compound & system & method & remark & result \\
\hline
amorphous Zn2SiO4 & reaction Si-O + HCl → Si-Cl + H-O of one molecule with one Si-O bond, at one 1.61 Å bond picked as typical, with the attacked Si bonded to 4 O, and the leaving O to 1 Si and 2 Zn at angles of 108° and 143° to the bond, in the product & r2SCAN+rVV10 & a learned potential made the glass; other bonds change too; the molecule falls apart with no barrier; the attacked bond doesn't fully break & net charge on the attacked Si by Bader partitioning 3.21 e; Bader charge on the leaving O atom -1.43 e; net atomic charge of the molecule's Cl from Bader analysis -0.62 e; Bader charge q(H) of the transferred atom 0.63 e \\
amorphous SiO2 with one OH group per six Si atoms (Si36O75H6 model) & reaction Si-O + H2S → Si-SH + H-O of one molecule with one Si-O bond, at one 1.61 Å bond picked for a low product, with the attacked Si bonded to 4 O, and the leaving O to 2 Si at an angle of 141° to the bond, at the transition state & r2SCAN+rVV10 & the glass is a bond-switching model & net charge on the attacked Si by Bader partitioning 3.16 e; Bader charge on the leaving O atom -1.52 e; net atomic charge of the molecule's S from Bader analysis -0.41 e; Bader charge q(H) of the transferred atom 0.42 e \\
amorphous HfSiO4 & reaction Si-O + CH3OH → Si-OCH3 + H-O of one molecule with one Si-O bond, at one 1.6 Å bond picked for a low transition state, with the attacked Si bonded to 4 O, and the leaving O to 1 Si and 1 Hf at an angle of 151° to the bond, before the molecule comes & r2SCAN+rVV10 & a learned potential made the glass & net charge on the attacked Si by Bader partitioning 3.23 e; Bader charge on the leaving O atom -1.48 e \\
non-crystalline Si4O5N2 & reaction Si-O + H2 → Si-H + H-O of one molecule with one Si-O bond, at one 1.69 Å bond picked for a low transition state, with the attacked Si bonded to 3 N and 1 O, and the leaving O to 2 Si at an angle of 94° to the bond, before the molecule comes & r2SCAN+rVV10 & a learned potential made the glass & net charge on the attacked Si by Bader partitioning 3.09 e; Bader charge on the leaving O atom -1.61 e \\
non-crystalline Na2Si2O5 & reaction Si-O + HF → Si-F + H-O of one molecule with one Si-O bond, at one 1.67 Å bond picked as typical, with the attacked Si bonded to 4 O, and the leaving O to 2 Si at an angle of 128° to the bond, with the molecule beside it, before it reacts & r2SCAN+rVV10 & a learned potential made the glass; other bonds change too & net charge on the attacked Si by Bader partitioning 3.22 e; Bader charge on the leaving O atom -1.61 e; net atomic charge of the molecule's F from Bader analysis -0.82 e; Bader charge q(H) of the transferred atom 0.72 e \\
amorphous hydrogenated silicon carbide (a-SiC:H) containing 42 at.% hydrogen (Si40C44H60 model) & reaction Si-H + H2S → Si-SH + H2 of one molecule with one Si-H bond, at one 1.5 Å bond picked for a low transition state, with the attacked Si bonded to 1 H and 3 C, and the leaving H to 1 Si, with the molecule beside it, before it reacts & r2SCAN+rVV10 & the glass is a bond-switching model & net charge on the attacked Si by Bader partitioning 2.71 e; Bader charge on the leaving H atom -0.68 e; net atomic charge of the molecule's S from Bader analysis 0.04 e; Bader charge q(H) of the transferred atom -0.02 e \\
amorphous Si36F8O68 representing fluorosilicate glass (SiOF) with 7 at.% F & reaction Si-O + HBr → Si-Br + H-O of one molecule with one Si-O bond, at one 1.62 Å bond picked as typical, with the attacked Si bonded to 4 O, and the leaving O to 2 Si at an angle of 150° to the bond, before the molecule comes & r2SCAN+rVV10 & the glass is a bond-switching model & net charge on the attacked Si by Bader partitioning 3.28 e; Bader charge on the leaving O atom -1.64 e \\
amorphous Si40O70 (SiOₓ, x = 1.75) & reaction Si-Si + NH3 → Si-NH2 + H-Si of one molecule with one Si-Si bond, at one 2.37 Å bond picked for a low transition state, with the attacked Si bonded to 2 O and 2 Si, and the leaving Si to 3 O and 1 Si at angles of 103°, 112° and 117° to the bond, at the transition state & r2SCAN+rVV10 & the glass is a bond-switching model; other bonds change too & net charge on the attacked Si by Bader partitioning 2.58 e; Bader charge on the leaving Si atom 2.86 e; net atomic charge of the molecule's N from Bader analysis -1.46 e; Bader charge q(H) of the transferred atom -0.51 e \\
non-crystalline ZrSiO4 & reaction Si-O + H2 → Si-H + H-O of one molecule with one Si-O bond, at one 1.64 Å bond picked as typical, with the attacked Si bonded to 4 O, and the leaving O to 2 Si at an angle of 120° to the bond, with the molecule beside it, before it reacts & r2SCAN+rVV10 & a learned potential made the glass & net charge on the attacked Si by Bader partitioning 3.25 e; Bader charge on the leaving O atom -1.62 e; Bader charge of the molecule-derived attacking H 0.04 e; Bader charge q(H) of the transferred atom -0.04 e \\
amorphous SiOCN with 11 at.% H (Si40O40N18C10H14 model) & reaction Si-O + HCl → Si-Cl + H-O of one molecule with one Si-O bond, at one 1.63 Å bond picked for a low transition state and for a low product, with the attacked Si bonded to 4 O, and the leaving O to 2 Si at an angle of 144° to the bond, at the transition state & r2SCAN+rVV10 & the glass is a bond-switching model & net charge on the attacked Si by Bader partitioning 3.22 e; Bader charge on the leaving O atom -1.54 e; net atomic charge of the molecule's Cl from Bader analysis -0.70 e; Bader charge q(H) of the transferred atom 0.61 e \\
amorphous SiBCN with 8 at.% H (Si28B24N54C8H10 model) & reaction Si-N + CH3OH → Si-OCH3 + H-N of one molecule with one Si-N bond, at one 1.78 Å bond picked as typical, with the attacked Si bonded to 4 N, and the leaving N to 3 Si at angles of 111° and 122° to the bond, before the molecule comes & r2SCAN+rVV10 & the glass is a bond-switching model & net charge on the attacked Si by Bader partitioning 3.08 e; Bader charge on the leaving N atom -2.32 e \\
amorphous Si:H at 10 at.% H concentration (cell composition H12Si108) & reaction Si-H + HCl → Si-Cl + H2 of one molecule with one Si-H bond, at one 1.49 Å bond picked for a low transition state, with the attacked Si bonded to H at 1.49, Si at 2.40, Si at 2.44 and Si at 2.47 Å, and the leaving H to 1 Si, with the molecule beside it, before it reacts & r2SCAN+rVV10 & a learned potential made the glass & net charge on the attacked Si by Bader partitioning 0.60 e; Bader charge on the leaving H atom -0.63 e; net atomic charge of the molecule's Cl from Bader analysis -0.38 e; Bader charge q(H) of the transferred atom 0.33 e \\
p-OSG (SiCOH) with 2 CH3 per 3 Si (cell composition Si27C18O45H54) & reaction Si-O + H2S → Si-SH + H-O of one molecule with one Si-O bond, at one 1.63 Å bond picked as typical, with the attacked Si bonded to 3 O and 1 C, and the leaving O to 2 Si at an angle of 143° to the bond, in the product & r2SCAN+rVV10 & the glass is a bond-switching model & net charge on the attacked Si by Bader partitioning 3.02 e; Bader charge on the leaving O atom -1.49 e; net atomic charge of the molecule's S from Bader analysis -0.64 e; Bader charge q(H) of the transferred atom 0.66 e \\
organosilicate glass (SiCOH) with CH2 as a quarter of its bridges (modelled as Si32C16O48H32) & reaction Si-C + CH3OH → Si-OCH3 + H-C of one molecule with one Si-C bond, at one 1.84 Å bond picked for a low product, with the attacked Si bonded to 3 O and 1 C, and the leaving C to 2 H and 2 Si at angles of 106°, 111° and 117° to the bond, at the transition state & r2SCAN+rVV10 & the glass is a bond-switching model & net charge on the attacked Si by Bader partitioning 3.16 e; Bader charge on the leaving C atom -1.25 e; net atomic charge of the molecule's O from Bader analysis -1.31 e; Bader charge q(H) of the transferred atom 0.50 e \\
organosilicate glass (SiCOH) with CH3/Si = 1/3 (Si30C10O55H30 model) & reaction Si-O + CH3OH → Si-OCH3 + H-O of one molecule with one Si-O bond, at one 1.63 Å bond picked for a low product, with the attacked Si bonded to 3 O and 1 C, and the leaving O to 2 Si at an angle of 151° to the bond, at the transition state & r2SCAN+rVV10 & the glass is a bond-switching model & net charge on the attacked Si by Bader partitioning 3.16 e; Bader charge on the leaving O atom -1.57 e; net atomic charge of the molecule's O from Bader analysis -1.33 e; Bader charge q(H) of the transferred atom 0.66 e \\